First-principles data

Ba1 O4 U1 (102) surface [#57], top layer O, then O and 2 O, from the bulk band edges; HSE06 hybrid DFT; ionization energy: 7.06 eV
MgCdSi2P4 [I-4], Si on Mg's site; r²SCAN with HSE06 band edges; unpaired electron count at charge +2: 0.00; unpaired electron count at charge +1: 1; unpaired electron count at charge 0: 0.00
GaAl2P3 [Cc]; r2SCAN meta-GGA; mean atomic volume: 20.5 Å³ per atom
F1 O2 Sb1 [#9], silicon on the antimony site (Si_Sb), chemical potentials set by the host's decomposition products; r²SCAN with HSE06 band edges; formation energy (E_F = E_g/2): 2.71 eV
Al1 Cu1 Se1 Te1 [#9], selenium-site vacancy (V_Se); r²SCAN with HSE06 band edges; (2+/0) thermodynamic transition level above the valence band edge: 0.22 eV; (2+/0) thermodynamic transition level below the conduction band edge: 1.94 eV; (0/-) thermodynamic transition level above the valence band edge: 1.18 eV; (0/-) thermodynamic transition level below the conduction band edge: 0.98 eV; (-/2-) thermodynamic transition level above the valence band edge: 1.69 eV; (-/2-) thermodynamic transition level below the conduction band edge: 0.47 eV
NdBi2O4Br [P4/mmm], Mn on Nd's site; HSE06 hybrid DFT (remark: further charges may be stable; 4f levels left out); (3+/2+) thermodynamic transition level above the valence band edge: 0.05 eV; (3+/2+) thermodynamic transition level below the conduction band edge: 2.08 eV; (2+/0) thermodynamic transition level above the valence band edge: 0.11 eV; (2+/0) thermodynamic transition level below the conduction band edge: 2.03 eV
Cu2 Ge1 Hg1 S2 Se2 (001) surface [#5], top layer Se, then Cu; r2SCAN meta-GGA; E_vac − E_F: 5.94 eV
chalcopyrite CuAlTe2 (102) surface, top layer CuAlTe2, then CuAlTe2, from the bulk band edges; r²SCAN+rVV10; ionization energy: 4.97 eV
Cd1 Cl6 K4 (10-11) surface [#167], top layer K, then Cl, from the bulk band edges; r²SCAN+rVV10; ionization energy: 6.68 eV
Ge1 In2 S4 [#62], indium antisite on the germanium site (In_Ge); r²SCAN with HSE06 band edges; unpaired electron count at charge +1: 0.00; unpaired electron count at charge 0: 1; unpaired electron count at charge -1: 0.00
Ba1 Pt5 (10-11) surface [#191], top layer a half-occupied layer of Pt, then Pt and BaPt2; r2SCAN meta-GGA; specific surface energy: 1.63 J/m2
O4 Si1 Zr1, migration of the N_O–V_O pair, zircon-type, singly negative; RPA+ on r²SCAN's orbitals (remark: At the highest saddle the closed shell isn't the lowest electronic state; this method missed its lab check); activation energy for 3D migration: 4.05 eV
9M-BaIrO3 (100) surface, top layer Ba, then O; r2SCAN meta-GGA; isotropic part of the surface stress tensor (positive for tension): 0.1 N/m
Au2 Si1 Sr1 Te4 (010) surface [#23], top layer AuTe2, then SrSi; r²SCAN+rVV10; outward relaxation of surface Au atoms relative to the slab center: 0.06 angstrom; outward relaxation of surface Te atoms relative to the slab center: 0.13 angstrom
Cd1 Mg1 Se4 Zn2 [#121], lithium on the magnesium site (Li_Mg), growth conditions most conducive to defect formation; r²SCAN+rVV10 with HSE06 band edges (remark: further charges may be stable); charge-state +1 formation energy (E_F at the VB maximum): 1.01 eV; charge-state 0 formation energy (E_F at the VB maximum): 0.95 eV; charge-state -1 formation energy (E_F at the VB maximum): 1.35 eV
B1 N1 [#194], diffusion of interstitial chlorine, hexagonal, singly negative; r2SCAN meta-GGA; migration energy for two-dimensional diffusion in the (0 0 1) plane: 0.24 eV